Within HSE06 on r²SCAN geometries, a Zn atom (neighbours O at 1.87, 1.87 and 1.93 Å; nearest metal In at 3.04 Å; 2.4 Å from the defect) at an O vacancy (charge +2; the missing O was bonded to 2 In and 2 Zn; nearest metals Zn at 2.4 Å, In at 2.5 Å, Zn at 2.7 Å, In at 2.8 Å and Zn at 2.9 Å) in amorphous In-Zn mixed oxide with a molar In-to-Zn ratio of 1:1 (remark: such values missed their lab check; a learned potential made the glass) is found to have a C_Q (e²qQ/h) of ⁶⁷Zn of 55.5 MHz and an EFG asymmetry parameter η of 0.23.
A Zn atom (bonded to 4 O; 3.45 Å from the defect) at interstitial H (charge -1; as H on metal; nearest metals Zn at 1.7 Å, Zn at 1.7 Å, Zn at 2.2 Å, Zn at 2.8 Å and Zn at 3.4 Å) in amorphous Ga-Zn mixed oxide with a molar Ga-to-Zn ratio of 1:5 was studied in HSE06 on r²SCAN geometries (remark: such values missed their lab check; a learned potential made the glass; usually not the lowest form at this charge; the sign means little, as η is near 1), where its C_Q (e²qQ/h) of ⁶⁷Zn equals 16.9 MHz.
Within DFT (r2SCAN), a Zn atom (bonded to 4 O; 3.85 Å from the defect) at an O vacancy (charge +2; the missing O was bonded to 2 Ga and 2 Zn; nearest metals Zn at 2.1 Å, Ga at 2.2 Å, Ga at 2.5 Å, Zn at 2.6 Å and Zn at 3.1 Å) in amorphous Ga-Zn oxide (Ga:Zn = 1:2) (remark: such values missed their lab check; a learned potential made the glass; includes a lasting rearrangement of the glass) is found to have a C_Q (e²qQ/h) of ⁶⁷Zn of 23.1 MHz and an EFG asymmetry parameter η of 0.75.
A Zn atom (bonded to 4 O; 3.87 Å from the defect) at an O vacancy holding one H (charge +1; as H on metal; the missing O was bonded to 2 In, 1 Ga and 1 Zn; nearest metals Ga at 1.6 Å, Zn at 2.1 Å, In at 2.4 Å, In at 2.5 Å and Ga at 3.2 Å) in amorphous phase of In-Ga-Zn-O with 4:1:1 cation stoichiometry was studied in DFT (r2SCAN) (remark: such values missed their lab check; a learned potential made the glass), where its C_Q (e²qQ/h) of ⁶⁷Zn equals -20.6 MHz and its EFG asymmetry parameter η equals 0.71.
A Zn atom (bonded to 4 O at 1.95 to 2.02 Å) in amorphous In-Zn mixed oxide with a molar In-to-Zn ratio of 5:1 (quenched, defect-free, sample ID 5) was studied in r²SCAN with semicore states (remark: such values missed their lab check; a learned potential made the glass), where its C_Q (e²qQ/h) of ⁶⁷Zn equals 27.7 MHz.
A Zn atom (with a share of the trapped electrons; neighbours O at 2.07, 2.14, 2.19 and 2.27 Å; nearest metal Zn at 2.73 Å; 1.46 Å from the defect) at an O vacancy (charge 0; the missing O was bonded to 2 In and 2 Zn; nearest metals Zn at 1.4 Å, Zn at 1.5 Å, In at 2.4 Å, In at 2.6 Å and Zn at 3.6 Å) in amorphous phase of In-Ga-Zn-O with 3:1:1 cation stoichiometry was studied in LAK on r²SCAN geometries (remark: such values missed their lab check; a learned potential made the glass; the sign means little, as η is near 1), where its C_Q (e²qQ/h) of ⁶⁷Zn equals -9.8 MHz and its EFG asymmetry parameter η equals 0.77.
A Zn atom (bonded to 4 O at 1.94 to 2.00 Å) in amorphous Ga-Zn mixed oxide with a molar Ga-to-Zn ratio of 2:1 (quenched, defect-free, sample ID 6) was studied in LAK on r²SCAN geometries (remark: such values missed their lab check; a learned potential made the glass), where its C_Q (e²qQ/h) of ⁶⁷Zn equals 20.0 MHz.
A Zn atom (bonded to 4 O; to 5 O without the defect; 2.81 Å from the defect) at interstitial H (charge -1; as H on metal; nearest metals Zn at 1.8 Å, In at 1.9 Å, In at 2.3 Å, Zn at 2.8 Å and Zn at 3.2 Å) in amorphous In-Zn oxide (In:Zn = 1:2) was studied in LAK on r²SCAN geometries (remark: such values missed their lab check; a learned potential made the glass; usually not the lowest form at this charge; includes a lasting rearrangement of the glass), where its C_Q (e²qQ/h) of ⁶⁷Zn equals -19.0 MHz.
A Zn atom (bonded to 4 O; 2.66 Å from the defect) at an O vacancy with one H 2.7 Å away (charge -1; as H on metal; the missing O was bonded to 1 In, 1 Ga and 1 Zn; the metals nearest to the vacant site are In at 1.3 Å, Ga at 1.6 Å, Zn at 2.7 Å, In at 3.1 Å and Ga at 3.4 Å) in amorphous phase of InGaZnO$_{4}$ (270 K/ps quench) was studied in LAK on r²SCAN geometries (remark: such values missed their lab check; a learned potential made the glass; metals trap two of the electrons, and in HSE06 such forms are almost never as stable as charge +1), where its C_Q (e²qQ/h) of ⁶⁷Zn equals -21.8 MHz.
Within LAK on r²SCAN geometries, a Zn atom (bonded to 4 O at 1.90 to 1.98 Å) in amorphous phase of In-Ga-Zn-O with 2:1:3 cation stoichiometry (quenched, defect-free, sample ID 7) (remark: such values missed their lab check; a learned potential made the glass) is found to have a C_Q (e²qQ/h) of ⁶⁷Zn of 11.9 MHz.
Within HSE06 on r²SCAN geometries, a Zn atom (neighbours O at 1.83, 1.86 and 1.90 Å; nearest metal Ga at 3.10 Å; 2.39 Å from the defect) at an O vacancy (charge +2; the missing O was bonded to 1 In, 1 Ga and 1 Zn; nearest metals Zn at 2.4 Å, Ga at 2.8 Å, In at 2.9 Å, Ga at 3.1 Å and Ga at 3.2 Å) in amorphous phase of In-Ga-Zn-O with 1:2:1 cation stoichiometry (remark: such values missed their lab check; a learned potential made the glass) is found to have a C_Q (e²qQ/h) of ⁶⁷Zn of 59.7 MHz and an EFG asymmetry parameter η of 0.30.
A Zn atom (bonded to 4 O; 3.72 Å from the defect) at an O vacancy (charge 0; the missing O was bonded to 1 Ga and 3 Zn; nearest metals Ga at 1.6 Å, Zn at 1.7 Å, Zn at 1.8 Å, Zn at 2.7 Å and Zn at 3.0 Å) in amorphous phase of In-Ga-Zn-O with 1:3:6 cation stoichiometry was studied in DFT (r2SCAN) (remark: such values missed their lab check; a learned potential made the glass; the sign means little, as η is near 1), where its C_Q (e²qQ/h) of ⁶⁷Zn equals -18.9 MHz and its EFG asymmetry parameter η equals 0.93.
A Zn atom (bonded to 4 O; to 3 O without the defect; 3.40 Å from the defect) at an O vacancy with one H 2.4 Å away (charge -1; as H on metal; the missing O was bonded to 1 In, 1 Ga and 2 Zn; the metals nearest to the vacant site are Zn at 1.5 Å, Zn at 1.6 Å, In at 2.0 Å, Ga at 3.0 Å and Ga at 3.6 Å) in amorphous In-Ga-Zn oxide (In:Ga:Zn = 1:1:2) was studied in LAK on r²SCAN geometries (remark: such values missed their lab check; a learned potential made the glass; it may ionize in a larger cell; metals trap two of the electrons, and in HSE06 such forms are almost never as stable as charge +1; includes a lasting rearrangement of the glass), where its C_Q (e²qQ/h) of ⁶⁷Zn equals -24.0 MHz.
A Zn atom (bonded to 4 O; to 5 O without the defect; 2.56 Å from the defect) at an O vacancy holding two H (charge +2; as one H on metal and a hydroxyl; the missing O was bonded to 4 Zn; nearest metals Zn at 1.7 Å, Zn at 2.0 Å, Zn at 2.2 Å, Zn at 2.6 Å and In at 3.1 Å) in amorphous In-Zn mixed oxide with a molar In-to-Zn ratio of 1:5 was studied in DFT (r2SCAN) (remark: such values missed their lab check; a learned potential made the glass; includes a lasting rearrangement of the glass), where its C_Q (e²qQ/h) of ⁶⁷Zn equals -23.2 MHz and its EFG asymmetry parameter η equals 0.75.
A Zn atom (bonded to 3 O; 3.31 Å from the defect) at an O vacancy holding one H (charge +1; as H on metal; the missing O was bonded to 2 In, 1 Ga and 1 Zn; nearest metals In at 2.0 Å, Zn at 2.1 Å, In at 2.4 Å, Ga at 3.0 Å and Ga at 3.3 Å) in amorphous phase of In-Ga-Zn-O with 1:3:2 cation stoichiometry was studied in HSE06 on r²SCAN geometries (remark: such values missed their lab check; a learned potential made the glass), where its C_Q (e²qQ/h) of ⁶⁷Zn equals 48.1 MHz.
A Zn atom (bonded to 4 O; 3.26 Å from the defect) at interstitial H (charge +1; as a hydroxyl; nearest metals Zn at 2.5 Å, In at 2.6 Å, In at 2.7 Å, Zn at 2.9 Å and In at 3.1 Å) in amorphous phase of In-Ga-Zn-O with 2:1:2 cation stoichiometry was studied in HSE06 on r²SCAN geometries (remark: such values missed their lab check; a learned potential made the glass), where its C_Q (e²qQ/h) of ⁶⁷Zn equals -26.7 MHz.
A Zn atom (neighbours O at 1.95, 1.96 and 1.97 Å; H at 1.85 Å; nearest metal Zn at 3.09 Å; 1.85 Å from the defect) at an O vacancy holding one H (charge +1; as H on metal; the missing O was bonded to 1 In, 1 Ga and 2 Zn; nearest metals In at 2.0 Å, Zn at 2.1 Å, Zn at 2.3 Å, Ga at 2.5 Å and In at 3.6 Å) in amorphous In-Ga-Zn oxide (In:Ga:Zn = 3:2:1) was studied in LAK on r²SCAN geometries (remark: such values missed their lab check; a learned potential made the glass; includes a lasting rearrangement of the glass; the sign means little, as η is near 1), where its C_Q (e²qQ/h) of ⁶⁷Zn equals 24.7 MHz and its EFG asymmetry parameter η equals 0.91.
Within LAK on r²SCAN geometries, a Zn atom (with a share of the trapped electrons; neighbours O at 1.91, 1.98 and 2.33 Å; nearest metal Ga at 2.50 Å; 1.72 Å from the defect) at an O vacancy (charge 0; the missing O was bonded to 1 In, 1 Ga and 2 Zn; nearest metals Ga at 1.5 Å, Zn at 1.7 Å, Zn at 2.1 Å, In at 2.4 Å and Zn at 3.4 Å) in amorphous In-Ga-Zn oxide (In:Ga:Zn = 4:2:3) (remark: such values missed their lab check; a learned potential made the glass; the sign means little, as η is near 1) is found to have a C_Q (e²qQ/h) of ⁶⁷Zn of 29.7 MHz and an EFG asymmetry parameter η of 0.92.
Within DFT (r2SCAN), a Zn atom (bonded to 4 O; 3.38 Å from the defect) at interstitial H (charge -1; as H on metal; nearest metals Zn at 1.6 Å, In at 1.9 Å, Zn at 2.4 Å, Zn at 3.1 Å and Zn at 3.4 Å) in amorphous In-Zn oxide (In:Zn = 1:3) (remark: such values missed their lab check; a learned potential made the glass; usually not the lowest form at this charge; the sign means little, as η is near 1) is found to have a C_Q (e²qQ/h) of ⁶⁷Zn of 17.1 MHz and an EFG asymmetry parameter η of 0.96.
Within LAK on r²SCAN geometries, a Zn atom (bonded to 4 O and 1 H; to 4 O without the defect; 1.85 Å from the defect) at interstitial H (charge -1; as H on metal; nearest metals Ga at 1.6 Å, Zn at 1.9 Å, Ga at 3.0 Å, Ga at 3.2 Å and Ga at 3.2 Å) in amorphous Ga-Zn mixed oxide with a molar Ga-to-Zn ratio of 5:1 (remark: such values missed their lab check; a learned potential made the glass; usually not the lowest form at this charge) is found to have a C_Q (e²qQ/h) of ⁶⁷Zn of -13.6 MHz.
Within LAK on r²SCAN geometries, a Zn atom (bonded to 4 O at 1.93 to 2.00 Å) in amorphous phase of In-Ga-Zn-O with 5:1:6 cation stoichiometry (quenched, defect-free, sample ID 5) (remark: such values missed their lab check; a learned potential made the glass) is found to have a C_Q (e²qQ/h) of ⁶⁷Zn of 9.8 MHz.
A Zn atom (bonded to 4 O; 3.57 Å from the defect) at an O vacancy holding one H (charge -1; as H on metal; the missing O was bonded to 1 In and 2 Zn; nearest metals Zn at 1.8 Å, In at 1.9 Å, Zn at 1.9 Å, In at 3.1 Å and Ga at 3.5 Å) in amorphous In-Ga-Zn oxide (In:Ga:Zn = 3:1:2) was studied in DFT (r2SCAN) (remark: such values missed their lab check; a learned potential made the glass; it may ionize in a larger cell; metals trap two of the electrons, and in HSE06 such forms are almost never as stable as charge +1), where its C_Q (e²qQ/h) of ⁶⁷Zn equals -28.3 MHz and its EFG asymmetry parameter η equals 0.59.
Within LAK on r²SCAN geometries, a Zn atom (bonded to 4 O; 3.23 Å from the defect) at interstitial H (charge +1; as a hydroxyl; nearest metals Ga at 2.3 Å, Zn at 2.5 Å, In at 2.6 Å, Ga at 3.0 Å and In at 3.2 Å) in amorphous In-Ga-Zn oxide (In:Ga:Zn = 2:3:1) (remark: such values missed their lab check; a learned potential made the glass; the sign means little, as η is near 1) is found to have a C_Q (e²qQ/h) of ⁶⁷Zn of -7.1 MHz.
Within r²SCAN with semicore states, a Zn atom (bonded to 5 O at 1.99 to 2.16 Å) in amorphous Ga-Zn mixed oxide with a molar Ga-to-Zn ratio of 1:1 (quenched, defect-free, sample ID 7) (remark: such values missed their lab check; a learned potential made the glass) is found to have a C_Q (e²qQ/h) of ⁶⁷Zn of -7.6 MHz.
Within LAK on r²SCAN geometries, a Zn atom (bonded to 4 O at 1.93 to 2.13 Å) in amorphous In-Zn mixed oxide with a molar In-to-Zn ratio of 2:1 (quenched, defect-free, sample ID 5) (remark: such values missed their lab check; a learned potential made the glass) is found to have a C_Q (e²qQ/h) of ⁶⁷Zn of -21.0 MHz.
A Zn atom (bonded to 4 O; 3.56 Å from the defect) at an O vacancy holding one H (charge +1; as H on metal; the missing O was bonded to 1 In and 2 Ga; nearest metals Ga at 1.7 Å, Ga at 2.2 Å, In at 2.3 Å, In at 3.0 Å and Zn at 3.4 Å) in amorphous phase of In-Ga-Zn-O with 2:1:1 cation stoichiometry was studied in DFT (r2SCAN) (remark: such values missed their lab check; a learned potential made the glass), where its C_Q (e²qQ/h) of ⁶⁷Zn equals -29.0 MHz and its EFG asymmetry parameter η equals 0.34.